ZnGdSi (P6₃/mmc)
functional: r2SCAN
mass per unit volume: 6.95 g/cc
cohesive energy (E_coh): 4.07 eV/atom
DOS at the Fermi level: 0.50 per eV per atom

CuBrCl (Cm)
functional: constrained RPA (on PBEsol's bands without spin)
cRPA Hubbard U for the frontier d bands: 2.1 eV
frontier d-band interaction-to-bandwidth ratio U/W (cRPA): 2.16
interionic electron-transfer cost normalised to the hopping-induced spread of the orbitals: 2.21

Th2Fe2Co9Ni6 (R-3m)
functional: r2SCAN
net spin moment: 1.18 μB/atom

CdBiO₂Cl (P2₁/m)
functional: r2SCAN
calculated min. direct gap: 3.57 eV